First-principles data

At the r²SCAN+SOC level, silver-site cadmium (4-fold site) in tetragonal Ba2PdAg3Sb4 [P-4m2, #115] (site fraction 1/12) (remark: doubtful: it includes the strain energy of another functional's geometry) shows a substitution energy of -0.1 eV.
According to r2SCAN, bismuth-site antimony in tetragonal Ba2Au7Bi [P-4m2, #115] (site fraction 1/4) has a lattice constant a of 4.550 Å, a lattice constant c of 12.16 Å, a mean distance from the doped site to its 8 nearest neighbours of 3.017 Å and a change in volume per atom of -0.367 %.
According to HSE06, monoclinic Cu2CdSiSe3Te [Cm, #8] has a shortest distance between two atoms of 2.297 Å.
According to r2SCAN, the (001) surface plane of monoclinic ZrF4 [P21/c, #14] (film 15.3 angstroms in thickness) has an ionization energy of 10.4 eV.
At the r²SCAN-L level, Hf substituting for Ca in CaPt4Si2 [P42/mnm] (1 in 4) shows a substitution energy of 1.0 eV.
At the r²SCAN+rVV10 level, cubic SnO2 [Pa-3, #205] shows a calculated widest gap near the Fermi level of 1.621 eV and a calculated gap between filled and empty levels of 1.621 eV. In the lab, SnO2 (P42/mnm) shows a band gap of 3.5 eV (approximate).
According to r²SCAN+D3(BJ), a sheet of Al3B5N5P3 [Cm] (1 layer) (remark: doubtful) has an ionization energy of 4.9 eV.
At the vdW-DF2 level, cubic V6PdAl [Pm-3, #200] shows a density of states within about 0.4 eV of the Fermi level of 1.373 states/eV per atom.
At the LDA level, a neutral As vacancy in SrBeAsH [P3m1] (36-atom cell) shows a calculated widest gap near the Fermi level of 0.945 eV and a calculated gap between filled and empty levels of 0.000 eV.
At the r²SCAN+D3(BJ) level, chlorine-site tellurium (next to 1 Ag) in tetragonal Cs2AgAuCl6 [I4/mmm, #139] (site fraction 1/24) shows a net spin moment of the cell of 1 μB and a largest spin moment on one atom of 0.592 μB.
At the r2SCAN level, the (110) surface plane of monoclinic La6Co2N [C2/m, #12] (film 11.2 angstroms in thickness) shows a density of states within about 0.2 eV of the Fermi level of 0.951 states/eV per atom.
At the PET-OMAD-S (machine-learned potential) level, a neutral N interstitial in Ti5Si [R32] (24-atom cell, Ti-rich) shows a formation energy of -2.6 eV.
At the r2SCAN level, monoclinic CoPtNi3Al3 [Pm, #6] shows a lattice constant a of 6.266 Å, a lattice constant b of 2.774 Å and a lattice constant c of 6.272 Å.
At the r²SCAN+rVV10 level, tetragonal Ba2TaS2Se2 [I4/mmm, #139] shows a density of states within about 0.2 eV of the Fermi level of 0.480 states/eV per atom.
At the HSE12s level, a (110) film of Pd2AuBi (about 9 Å thick) (remark: doubtful) shows a density of states within about 0.2 eV of the Fermi level of 0.356 states/eV per atom.
At the HSE06 level, a neutral native cadmium interstitial in monoclinic Cd5B3O9Cl [Cm, #8] (36-atom simulation cell, with respect to the elemental phases) (remark: doubtful: it includes the strain energy of another functional's geometry) shows a formation energy of 4.3 eV.
According to LDA, monoclinic ordered In0.625Ga0.375P0.5As0.5 [Cm, #8] has a calculated gap between filled and empty levels of 0.035 eV.
At the HSEsol level, the (110) surface plane of cubic Cs2NaCrF6 [Fm-3m, #225] (film 12.2 angstroms in thickness) shows an ionization energy of 6.6 eV.
According to rSCAN, rhombohedral Sc2MnMoO6 [R3, #146] has a net magnetic moment of 0.4 μB/atom.
At the HSE06 level, trigonal RbMgRhCl6 [P312, #149] (remark: doubtful) shows a hole mass (harmonic mean over directions) of 5.918 m_e.
According to HSE06, the (11-20) surface of Mn2Fe2Co [R3m] (3.6 Å film) has a calculated band gap of 0.0 eV.
According to HSE06, orthorhombic HfTa2SiGe [Pmc21, #26] has a volume of 17 Å³/atom.
At the PBEsol level, the (110) surface plane of orthorhombic W2MoCo3 [Pmm2, #25] (film 6.4 angstroms in thickness) shows a density of states within about 0.2 eV of the Fermi level of 1.323 states/eV per atom.
At the WC level, tetragonal La2Pd3TiGe4 [P-4m2, #115] shows a density of states within about 0.4 eV of the Fermi level of 0.516 states/eV per atom.
According to PET-MAD-S 1.6 (machine-learned potential), tetragonal HfTaGe [P4/nmm, #129] (remark: without LO-TO splitting) has a highest zone-center phonon frequency of 233 cm-1.
According to HSE06, a neutral vacant zirconium site in tetragonal Zr2RuGa8 [P4/mmm, #123] (44-atom simulation cell, with respect to the elemental phases) (remark: doubtful: it includes the strain energy of another functional's geometry) has a formation energy of 2.1 eV.
According to LDA, the (100) surface of B19 MoRh [Pmma] (13.1 Å film) has a work function of 5.0 eV.
According to HSE06, the (100) surface plane of tetragonal Cs2TeCl4Br2 [I4/mmm, #139] (film 15.1 angstroms in thickness) has a calculated band gap of 3.2 eV.
According to LDA, the (100) surface plane of tetragonal TaNb2Mo5 [I4/mmm, #139] (film 9.0 angstroms in thickness) has a density of states within about 0.2 eV of the Fermi level of 0.782 states/eV per atom.
At the PET-MAD-S 1.6 (machine-learned potential) level, the (001) surface plane of cubic Ti3Zn2O [P4132, #213] (film 6.7 angstroms in thickness) shows a surface energy of 2.2 J/m2.
According to r²SCAN+SOC, titanium-site hafnium (site 1 of 2) in rhombohedral Ti2VMoC4 [R3m, #160] (site fraction 1/8) (remark: doubtful: it includes the strain energy of another functional's geometry) has a substitution energy of 0.1 eV.
According to r2SCAN, the (110) surface plane of cubic LiMgN [F-43m, #216] (film 3.5 angstroms in thickness) has a surface energy of 1.2 J/m2.